First-principles data

MoCl5 adsorbed on hydroxylated monoclinic HfO2(-111), with 2.3 terminal OH, 2.3 bridging OH and 2.3 H2O per nm² (coverage 0.76 per nm², intact) was studied in r2SCAN+rVV10 (remark: partly dissociated, with a bond stretched by over 18%; a bond of the surface opens), where its substrate deformation energy E_def,sub equals 4.69 eV, its adsorbate deformation energy equals 1.99 eV, its interaction energy (E_int) of the distorted fragments, adsorbate and surface equals -9.86 eV, its nonlocal dispersion component of E_ads equals -0.60 eV, its ΔZPVE upon adsorption equals 0.03 eV and its maximum harmonic frequency of the adsorbate equals 388 1/cm.
The point defect H_i in β-N4Si3 (charge +1, atom: Si with 4 N at 1.71 to 1.83 Å, 2.2 Å from the defect) was studied in HSE06 ΔSCF on r2SCAN geometries (remark: such values missed their lab check; the frozen core may make Si's shifts 10 to 20% too large), where its Si 2p core-level shift (CLS) referenced to the ideal bulk crystal equals 0.92 eV.
Within ωB97M-V/C-PCM//B3LYP-D4, the aqueous wet-etch step in which two HF together break the Si-O bond of the SiO2 model Si(OH)3-OSiH3 (3 further explicit waters, etchant at 1 mol/L, its parts already together, associative path) (remark: this method missed its lab check; the change with temperature is unreliable) is found to have a log10 k (Eyring, per bond, k in s⁻¹, 80 °C, 1 M preassociated etchant) of 1.3.
A freestanding nanowire (growth direction [110], diameter 1.53 nm) of AlIr in No. 221 (58 atoms per repeat, as Al29Ir29, 300 K, current along the wire) was studied in PBEsol + non-self-consistent spin-orbit coupling on rescaled r2SCAN geometries (remark: not checked against measurements; functionals differ widely on its moments; its moments gain little, and may vanish with more k-points; the k-mesh may miscount a channel), where its ballistic Landauer conductance at μ − EF = -0.2 eV equals 9.55 G₀, its ballistic Landauer conductance at μ − EF = -0.1 eV equals 9.65 G₀, its ballistic Landauer conductance at μ − EF = +0.1 eV equals 8.58 G₀ and its ballistic Landauer conductance at μ − EF = +0.2 eV equals 6.89 G₀.
A Si atom (bonded to 3 O at 1.62 to 1.64 Å and 1 Si at 2.41 Å; 1.2 Å from the defect's centre; 2.6 Å into the amorphous SiO2 from the interface) at an O vacancy (charge 0; 3.4 Å into the amorphous SiO2 from the interface) in a stack of SiO2 layer on the (110) surface of silicon was studied in r2SCAN ΔSCF on HSE06 geometries (remark: atoms' shifts narrowly missed their lab check; one small model of the interface; the frozen core made Si's shifts 12% too large in test molecules), where its XPS binding-energy shift of Si 2p from the same atom's defect-free value equals -0.59 eV.
Within ωB97M-V//ωB97X-D3(BJ), Al(CH3)2Cl + CH3OH → Al(CH3O)(CH3)Cl + CH4 (gas-phase protonolysis) (remark: this method missed its lab check on activation energies) is found to have an enthalpy of activation at 298 K (singlet pathway, from separated reactants) of -22.5 kJ mol⁻¹.
atomic H adsorbed on Ru(0001), with a full layer of H in fcc hollows (coverage 0.99 per nm²) was studied in vdW-DF2, where its shortest bond from adsorbate H to surface Ru equals 1.62 Å.
Within scalar-relativistic Hartree-Fock, a neutral Zn atom interacting with a neutral Pd atom in vacuum (lowest electronic state found, relative to the separate atoms) (remark: not checked against measurements) is found to have a pair interaction energy at an interatomic distance of 2.2 Å of 0.030 eV.